According to HSE06 on r2SCAN geometries, an O atom (bonded to 3 In and 1 Zn; 2.83 Å from the defect) at an O vacancy (charge 0; the missing O was bonded to 3 In; nearest metals In at 1.7 Å, In at 1.8 Å, In at 2.1 Å, In at 3.5 Å and In at 3.8 Å) in amorphous oxide of In and Zn in the atomic ratio 5:1 (remark: such values missed their lab check; a learned potential made the glass; it may ionize in a larger cell) has a ¹⁷O quadrupole coupling C_Q (eQV_zz/h) of -3.43 MHz.
At the r2SCAN+rVV10 level, a C atom (in C9H24HfN3; bonded to 2 H, N and C; one of 3 alike) of the adsorbed product of the step O-H* + Hf(NEtMe)4 → O-Hf(NEtMe)3* + HNEtMe on chlorine-passivated α-Al2O3(0001), 5.1 terminal Cl + 5.1 bridging OH per nm² (θ = 0.73 nm⁻²) (remark: the product may have lower forms) shows a smallest bond length d(C–H) of 1.09 Å, a longest C–H bond of 1.10 Å, an internuclear distance of the carbon-nitrogen bond of 1.48 Å, an interatomic distance between bonded C atoms of 1.52 Å and a vertical distance above the highest heavy atom of the adsorbate-free surface of 2.8 Å.
At the LAK on r2SCAN geometries level, an O atom (bonded to 1 In and 2 Ga; 3.68 Å from the defect) at interstitial H (charge +1; as a hydroxyl; nearest metals Ga at 2.4 Å, Ga at 2.5 Å, Ga at 3.2 Å, Ga at 3.2 Å and In at 3.5 Å) in amorphous In-Ga-Zn oxide (In:Ga:Zn = 2:3:1) (remark: such values missed their lab check; a learned potential made the glass; includes a lasting rearrangement of the glass) shows a ¹⁷O quadrupole coupling C_Q (eQV_zz/h) of 3.95 MHz.
At the RPBE//rev-vdW-DF2 level, the surface reaction N2H4(ads) → 2 NH2(ads) on Mo(321) with 1.8 preadsorbed acetylacetonate ligands per nm² (1.67 nm² cell, acac: acetylacetonate) (remark: the layer has a lower arrangement that the search missed; any barrier to entering the layer is left out) shows a TS energy vs. gas-phase reactant of -0.73 eV.
According to all-electron r2SCAN ΔSCF on r2SCAN+rVV10 geometries, a C atom (bonded to 3 H and C; one of 2 alike) of gaseous 2-butyne (isolated gas-phase molecule) has a carbon 1s core-electron binding energy shift (ΔCEBE) from C bonded to 4 H in gaseous CH4 of 0.58 eV.
According to transition-state theory on ωB97M-V//r2SCAN+rVV10 with a CCSD(T) cluster correction, the etch step (*O)2SiF2 + F(g) → (*O)SiF3 + *O• (F• breaking the Si-O back bond, from the Si side; once the site has reacted with 1 HF) on α-cristobalite SiO2(101) with an F coverage of 4.9 nm⁻² (periodic surface cell, 1.63 nm² in area) (remark: this method missed its lab check on barriers; a barrierless path may exist; a structure isn't fully relaxed; semilocal DFT tends to lower or remove radicals' barriers) has a log10 of the reaction rate per free site (s⁻¹) from the gas at 1 Torr and 25 °C of -1.6, a log10 of the reaction rate per free site (s⁻¹) from the gas at 1 Torr and 250 °C of 0.9 and a log10 of the reaction rate per free site (s⁻¹) from the gas at 1 Torr and 600 °C of 2.2.
According to r2SCAN on r2SCAN+rVV10 geometries, an Al atom (bonded to C and 2 Cl, and to Ru of the surface) of intact adsorbed AlMeCl2 on Ru(0001) slab with H adatoms in threefold fcc sites at full monolayer coverage (θ = 0.99 nm⁻²) has a Bader charge on Al in the ground state of 2.27 e, a Bader atomic charge q(Al) in the core-hole final state, hole charge counted of 2.03 e and an adsorbate's uptake of Bader electrons in response to core ionisation (overstates the charge transfer) of 0.78.
According to collision-limit rate theory on r2SCAN-D4//ωB97X-D3(BJ), the gas-phase ligand-exchange reaction WOF4 + AlI3 → WOF3I + AlFI2 (remark: not checked against measurements; no saddle was found, and the real rate may be far lower) has a log10 k_∞ at 100 °C (upper limit, k_∞ in cm³ molecule⁻¹ s⁻¹) of -9.9, a log10 k_∞ at 200 °C (upper limit, k_∞ in cm³ molecule⁻¹ s⁻¹) of -9.8, a log10 k_∞ at 300 °C (upper limit, k_∞ in cm³ molecule⁻¹ s⁻¹) of -9.7 and a log10 k_∞ at 400 °C (upper limit, k_∞ in cm³ molecule⁻¹ s⁻¹) of -9.7.
According to r2SCAN, a Zn atom (bonded to 4 O; 3.47 Å from the defect) at interstitial H (charge -1; as a hydroxyl; nearest metals Zn at 2.5 Å, Ga at 2.5 Å, Zn at 2.5 Å, Ga at 2.7 Å and Zn at 3.0 Å) in amorphous indium gallium zinc oxide with an atomic ratio of In:Ga:Zn = 1:3:6 (remark: not checked against measurements; a learned potential made the glass; metals trap two of the electrons, and in HSE06 such forms are almost never as stable as charge +1; includes a lasting rearrangement of the glass; without the cell's charged background, about 0.2 eV higher per unit of positive charge; with the core hole its sign may differ) has an initial-state Zn 1s core-level shift (CLS) from the mean Zn binding energy in the defect-free film of 0.04 eV and a Zn 1s BE shift (initial state only, same atom, defective minus pristine) of 0.26 eV.
According to B3LYP-D4/C-PCM, the first transition state in the aqueous cleavage of the Si-C bond of Si(CH3)(OH)2-CH3 (a cluster model of a low-k organosilicate) by F⁻ (3 further explicit waters, etchant at 1 mol/L, associative path; at this point: Si-F forms) has a distance between the central Si and the leaving C of 1.867 Å, a magnitude of the imaginary vibrational frequency of 149 cm⁻¹, a bond-forming Si–F distance of 2.257 Å and an angle between the incoming and leaving groups at the reaction center of 83 degrees.
At the transition-state theory on r2SCAN+rVV10 level, the reaction Ge-Se + HCl → Ge-Cl + H-Se of one molecule with one Ge-Se bond in GeSe2 glass (for one representative 2.38 Å Ge–Se bond, attacked Ge coordinated by 4 Se, leaving Se by 2 Ge, Ge–Se–Ge angle 80°) (remark: not checked against measurements; a learned potential made the glass; may be several orders of magnitude too high; the highest of 2 saddles; no tunnelling or back reaction) shows a log10 rate coefficient (s⁻¹, molecule already at the bond, 25 °C) of -8.1 and a log10 per-bond rate (s⁻¹, equilibrated with 1 bar of gas, 25 °C) of -8.3.
At the HSE06 on r2SCAN+rVV10 geometries level, AbbA–CaaC–AccA–CaaC-stacked 4L GaS (stacking written from the bottom layer up, anion sites capitalized) (remark: not checked against measurements) shows a mean electrostatic potential at the atomic positions in layer 2 referenced to that in layer 1 (bottom layer counted first) of 14.1 mV, a mean electrostatic potential at the atomic positions in layer 3 referenced to that in layer 2 (bottom layer counted first) of 0.1 mV and a mean electrostatic potential at the atomic positions in layer 4 referenced to that in layer 3 (bottom layer counted first) of -7.4 mV.
According to HSE06 on r2SCAN+rVV10 geometries, an α-In2Se3-type AlInTe3 monolayer ordered Te-Al-Te-In-Te upward (uniform polarization switching, lattice not relaxed along the path, polar form with fourfold metal below) (remark: not checked against measurements; not at this method's own saddle) has a barrier for switching out of the polar form of 102.14 meV per 5-atom cell.
According to rev-vdW-DF2, an ordered monolayer of the phosphonic acid C2H7O3P (R-PO(OH)2 → RPO3H* + ½ H2, R = ethyl) on adsorbate-free Pt(111) surface (3.75 molecules per square nanometre, with 1 in the computational cell) (remark: not checked against measurements) has a reaction energy per molecule relative to the uncoated surface and gas-phase molecules (negative = favorable) of -0.97 eV, a SAM formation energy per area vs the unfunctionalized surface and gas-phase precursor (favorable when negative) of -3.6 eV/nm² and a WF of the uncoated surface of 5.98 eV.
According to rev-vdW-DF2 on r2SCAN+rVV10 geometries, one H2 molecule in Y2O3 glass (at one cell's bottleneck, in a ring of 3 Y and 3 O atoms, centred 1.81 Å from the nearest atom of the undisturbed glass, closest contact H to Y 2.10 Å) (remark: not checked against measurements; a learned potential made the glass; for the intact gas, which may also react with the glass) has a percolation barrier for permeation through the glass, measured from the free gas of 1.59 eV and a diffusion activation energy E_D (maximum along the most favourable pathway through the glass, measured from the most stable site) of 1.45 eV.
According to RPBE//rev-vdW-DF2, the surface reaction SiHCl3* → SiHCl2* + Cl* on nickel-terminated δ-Ni2Si(100) (axes b < a < c) precovered with 13.4 silicon atoms/nm² (slab area 1.05 × 10⁻¹⁴ cm² per cell) (remark: it binds differently on the clean surface) has a ΔE_TS relative to the clean surface (gas-phase reference for both) of 1.26 eV.
At the r2SCAN+rVV10 level, a wurtzite AlN(0001) capacitor with short-circuited Pt(111) electrodes (8 cation planes thick, fcc Pt strained to fit the film, abrupt single-domain model, with 1/3 N removed for each outermost cation at its top interface, polarized away from the top interface) (remark: not checked against measurements; an electrode reconstructed; an electrode reconstructed in the reference capacitor) shows a ΔΦ_Bn (top interface, vs. stoichiometric interface) of -0.58 eV.
At the r2SCAN+rVV10 level, the antipolar Pbca phase of HfO2 with Nd substituted on 6.25% of the cation sites and 1.56% of the O sites vacant for charge compensation (epitaxial constraint: polar phase (111), biaxial strain +2%, orientation of lowest energy for this phase, 1 SQS, Hf30Nd2O63) shows a mean net Bader charge of Nd of 2.22 e, a mean net Bader charge of Hf of 2.73 e and a mean net Bader charge of O of -1.37 e.
At the B3LYP-D4/C-PCM level, the intermediate in the aqueous cleavage of the Si-C bond of Si(OH)3-CF3 (a cluster model of a low-k film, as made or after a plasma) by HF2⁻ (3 further explicit waters, etchant at 1 mol/L, associative path; at this point: adduct) shows a distance between the central Si and the leaving C of 1.995 Å, a new Si–F bond length of 1.758 Å and an angle between the newly formed bond and the leaving-group bond of 178 degrees.
At the r2SCAN on HSE06 geometries level, In on Si's site next to Se on Si's site in diamond cubic Si in Fd-3m (charge 0, spin 1/2, about C3v symmetry, nucleus: Si with 4 Si at 2.36 Å, 3.71 Å from the atom with the most spin, mean of 6 alike) (remark: probably depends on the cell's size; the isotropic part lacks core polarization) shows a ²⁹Si isotropic hyperfine coupling constant of -16.8 MHz and a ²⁹Si anisotropic HFCC A_aniso (A∥ = A_iso + 2A_aniso) of -0.91 MHz.
According to r2SCAN, vanadium at the Te position in alpha-tellurium dioxide (remark: this charge state isn't settled) has a shortest V–O bond length, q = -1 of 1.81 Å and an off-center displacement of V (charge state -1) of 0.27 Å.
At the HISS level, a V_O carrying 2 extra H atoms near the Al2O3/Al0.25Ga0.75N(0001) heterointerface (depth 0.8 Å in a-Al2O3 from interface 1 with the Ga face (0001) of Al0.25Ga0.75N) (remark: one site in one model; shallow levels aren't counted; the passivant doesn't stay bonded at the defect; includes a wider rearrangement of the stack; its depth differs with its charge) shows a thermodynamically stable charge state for E_F at the Al0.25Ga0.75N valence band maximum of 4 e and a favored charge state under n-type-limit conditions, E_F = E_C of Al0.25Ga0.75N of 0.00 e.
At the r2SCAN level, Rh at the Y position in YAl3N4 in #8 (ordered alloy) (remark: the spin is unsure) shows a m_loc(Rh), q = +1, PAW-sphere projection of 0.53 μB, a m_loc(Rh), q = -1, PAW-sphere projection of 1.85 μB and a m_loc(Rh), q = -3, PAW-sphere projection of 0.66 μB.
According to r2SCAN, C-substituted GaP (F-43m, 1.56% C occupancy on the P site, 3.9×10²⁰ cm⁻³) (periodically doped with neutral impurities, r2SCAN cell parameters from before doping, excluding SOC) (remark: not checked against measurements) has a L-valley energy relative to the conduction band minimum in the undoped host of 0.184 eV, a change with doping in the height of the L valley above the conduction band edge of -0.026 eV, a Γ-valley offset from the conduction band edge in the undoped material of 0.486 eV and a Gamma-valley energy shift with respect to the CB edge due to doping of -0.041 eV.